DFT results

Task: estimate the r2SCAN+rVV10 result for VO2(IO3) in Cc, monoclinic.
Answer: electrons per atom (filled shells, V 3d) 2.9, band centre from the valence band top (filled shells, V 3d) -3.23 eV, electrons per atom (filled shells, I 5p) 2.2, band centre from the valence band top (filled shells, I 5p) -5.31 eV, electrons per atom (filled shells, O 2p) 4.8 and band centre from the valence band top (filled shells, O 2p) -2.44 eV

Q: What does DFT (r2SCAN) give for BaIrAl2 in Cmcm?
A: The electrons per atom (filled shells, Ba 5p) is 6.0, the band centre from the Fermi level (filled shells, Ba 5p) is -13.78 eV, the electrons per atom (filled shells, Ir 5d) is 8.4, the band centre from the Fermi level (filled shells, Ir 5d) is -2.70 eV, the electrons per atom (filled shells, Al 3p) is 2.4 and the band centre from the Fermi level (filled shells, Al 3p) is -2.98 eV.

Task: estimate the DFT (r2SCAN) result for Ba2PrSbO6 in Fm-3m, cubic.
Answer: electrons per atom (filled shells, Sb 5p) 1.1, band centre from the valence band top (filled shells, Sb 5p) -3.80 eV, electrons per atom (filled shells, O 2p) 5.1 and band centre from the valence band top (filled shells, O 2p) -1.55 eV

Q: What does DFT (r2SCAN) give for Ba4Mg3Au2 in C2/m?
A: The electrons per atom (filled shells, Ba 5p) is 6.0, the band centre from the Fermi level (filled shells, Ba 5p) is -14.42 eV, the electrons per atom (filled shells, Au 5d) is 9.8 and the band centre from the Fermi level (filled shells, Au 5d) is -4.71 eV.

Q: What does DFT (r2SCAN) give for AuGeSiP3 in Cm, monoclinic?
A: The electrons per atom (filled shells, P 3p) is 3.7 and the band centre from the Fermi level (filled shells, P 3p) is -4.93 eV.

Task: estimate the r2SCAN+rVV10 result for C10H32CuN2O14P4 in P-1, triclinic.
Answer: electrons per atom (filled shells, C 2p) 3.2, band centre from the valence band top (filled shells, C 2p) -3.98 eV, electrons per atom (filled shells, P 3p) 1.3, band centre from the valence band top (filled shells, P 3p) -5.81 eV, electrons per atom (filled shells, O 2p) 5.0 and band centre from the valence band top (filled shells, O 2p) -3.51 eV

Q: What does DFT (r2SCAN) give for Sr7Os4O19 in C2/m, monoclinic?
A: The electrons per atom (filled shells, Os 5d) is 5.1, the band centre from the Fermi level (filled shells, Os 5d) is -5.65 eV, the electrons per atom (filled shells, O 2p) is 5.0 and the band centre from the Fermi level (filled shells, O 2p) is -3.94 eV.

Q: What does DFT (r2SCAN) give for Y6Rh5Pt in Cmmm, orthorhombic?
A: The electrons per atom (filled shells, Y 4d) is 2.0, the band centre from the Fermi level (filled shells, Y 4d) is -2.64 eV, the electrons per atom (filled shells, Rh 4d) is 8.4, the band centre from the Fermi level (filled shells, Rh 4d) is -2.45 eV, the electrons per atom (filled shells, Pt 5d) is 9.0 and the band centre from the Fermi level (filled shells, Pt 5d) is -3.73 eV.

Q: What does DFT (r2SCAN) give for Ni3Pd2Pt3 in C2/m, monoclinic?
A: The electrons per atom (filled shells, Ni 3d) is 8.7, the band centre from the Fermi level (filled shells, Ni 3d) is -2.20 eV, the electrons per atom (filled shells, Pd 4d) is 9.3, the band centre from the Fermi level (filled shells, Pd 4d) is -3.07 eV, the electrons per atom (filled shells, Pt 5d) is 9.0 and the band centre from the Fermi level (filled shells, Pt 5d) is -3.55 eV.

Task: estimate the DFT (r2SCAN) result for Pd4Pt4In in I4/mmm, tetragonal.
Answer: electrons per atom (filled shells, Pd 4d) 9.3, band centre from the Fermi level (filled shells, Pd 4d) -2.71 eV, electrons per atom (filled shells, Pt 5d) 9.0, band centre from the Fermi level (filled shells, Pt 5d) -3.03 eV, electrons per atom (filled shells, In 5s) 1.0 and band centre from the Fermi level (filled shells, In 5s) -6.74 eV

Task: estimate the r2SCAN+rVV10 result for Fr2PtSb in Amm2, orthorhombic.
Answer: electrons per atom (filled shells, Pt 5d) 9.3, band centre from the Fermi level (filled shells, Pt 5d) -2.37 eV, electrons per atom (filled shells, Sb 5s) 1.7, band centre from the Fermi level (filled shells, Sb 5s) -9.06 eV, electrons per atom (filled shells, Sb 5p) 4.0 and band centre from the Fermi level (filled shells, Sb 5p) -2.04 eV

Task: estimate the DFT (r2SCAN) result for Co3Ir2 in P2/c, monoclinic.
Answer: electrons per atom (filled shells, Co 3d) 7.7, band centre from the Fermi level (filled shells, Co 3d) -2.84 eV, electrons per atom (filled shells, Ir 5d) 8.0 and band centre from the Fermi level (filled shells, Ir 5d) -3.72 eV

Task: estimate the DFT (r2SCAN) result for CoNi8Cu2 in C2/m, monoclinic.
Answer: electrons per atom (filled shells, Co 3d) 7.7, band centre from the Fermi level (filled shells, Co 3d) -3.11 eV, electrons per atom (filled shells, Ni 3d) 8.8, band centre from the Fermi level (filled shells, Ni 3d) -2.25 eV, electrons per atom (filled shells, Cu 3d) 9.7 and band centre from the Fermi level (filled shells, Cu 3d) -3.09 eV

Task: estimate the DFT (r2SCAN) result for CrPd6Ag in P4/mmm.
Answer: electrons per atom (filled shells, Cr 3d) 4.8, band centre from the Fermi level (filled shells, Cr 3d) -1.84 eV, electrons per atom (filled shells, Pd 4d) 9.3, band centre from the Fermi level (filled shells, Pd 4d) -2.54 eV, electrons per atom (filled shells, Ag 4d) 9.8 and band centre from the Fermi level (filled shells, Ag 4d) -4.26 eV

Task: estimate the DFT (r2SCAN) result for SrCu2GaSi in Imm2, orthorhombic.
Answer: electrons per atom (filled shells, Si 3p) 3.4 and band centre from the Fermi level (filled shells, Si 3p) -2.98 eV

Task: estimate the r2SCAN+U result for RbCuPuCl5 in C2/c, monoclinic.
Answer: electrons per atom (filled shells, Rb 4p) 6.0, band centre from the valence band top (filled shells, Rb 4p) -10.81 eV, electrons per atom (filled shells, Cu 3d) 9.8, band centre from the valence band top (filled shells, Cu 3d) -0.39 eV, electrons per atom (filled shells, Pu 6d) 1.8 and electrons per atom (filled shells, Pu 5f) 5.3

Q: What does DFT (r2SCAN) give for Pt2CuGe4 in R-3m, rhombohedral?
A: The electrons per atom (filled shells, Pt 5d) is 8.9, the band centre from the Fermi level (filled shells, Pt 5d) is -4.35 eV, the electrons per atom (filled shells, Cu 3d) is 9.7, the band centre from the Fermi level (filled shells, Cu 3d) is -3.37 eV, the electrons per atom (filled shells, Ge 4s) is 1.6 and the band centre from the Fermi level (filled shells, Ge 4s) is -8.64 eV.

Task: estimate the DFT (r2SCAN) result for Y2Rh4Pt2B in I4/mmm, tetragonal.
Answer: electrons per atom (filled shells, B 2p) 2.4 and band centre from the Fermi level (filled shells, B 2p) -4.77 eV

Q: What does r2SCAN+U give for Ra2Cu3O4Br2 in I4/mmm, tetragonal?
A: The electrons per atom (filled shells, Cu 3d) is 9.2, the band centre from the valence band top (filled shells, Cu 3d) is -4.38 eV, the electrons per atom (filled shells, O 2p) is 5.3, the band centre from the valence band top (filled shells, O 2p) is -3.31 eV, the electrons per atom (filled shells, Br 4p) is 5.8 and the band centre from the valence band top (filled shells, Br 4p) is -2.71 eV.

Q: What does r2SCAN+U give for Ce4RhBr5 in C2/m, monoclinic?
A: The electrons per atom (filled shells, Ce 5d) is 1.9, the band centre from the Fermi level (filled shells, Ce 5d) is -2.79 eV, the electrons per atom (filled shells, Ce 4f) is 1.2, the band centre from the Fermi level (filled shells, Ce 4f) is -1.18 eV, the electrons per atom (filled shells, Rh 4d) is 8.3 and the band centre from the Fermi level (filled shells, Rh 4d) is -2.77 eV.

Task: estimate the r2SCAN+rVV10 result for C14H14N4O6 in P-1.
Answer: electrons per atom (filled shells, C 2p) 2.4, band centre from the valence band top (filled shells, C 2p) -5.65 eV, electrons per atom (filled shells, H 1s) 0.6, band centre from the valence band top (filled shells, H 1s) -7.03 eV, electrons per atom (filled shells, O 2p) 4.7 and band centre from the valence band top (filled shells, O 2p) -3.02 eV

Task: estimate the DFT (r2SCAN) result for BaMoO3(SeO3) in P21/c, monoclinic.
Answer: electrons per atom (filled shells, Ba 5p) 5.9, band centre from the valence band top (filled shells, Ba 5p) -10.38 eV, electrons per atom (filled shells, Mo 4d) 3.4, band centre from the valence band top (filled shells, Mo 4d) -3.89 eV, electrons per atom (filled shells, Se 4p) 2.1 and band centre from the valence band top (filled shells, Se 4p) -4.65 eV

Q: What does DFT (r2SCAN) give for GaNbO4 in P2/c?
A: The electrons per atom (filled shells, Ga 4s) is 0.5, the band centre from the valence band top (filled shells, Ga 4s) is -5.83 eV, the electrons per atom (filled shells, Ga 4p) is 0.7, the band centre from the valence band top (filled shells, Ga 4p) is -3.83 eV, the electrons per atom (filled shells, Nb 4d) is 2.5 and the band centre from the valence band top (filled shells, Nb 4d) is -3.52 eV.

Q: What does DFT (r2SCAN) give for ZnSc5Se4 in I4/m, tetragonal?
A: The electrons per atom (filled shells, Zn 3d) is 9.9, the band centre from the Fermi level (filled shells, Zn 3d) is -7.23 eV, the electrons per atom (filled shells, Sc 3d) is 2.0, the band centre from the Fermi level (filled shells, Sc 3d) is -2.61 eV, the electrons per atom (filled shells, Se 4p) is 4.8 and the band centre from the Fermi level (filled shells, Se 4p) is -4.90 eV.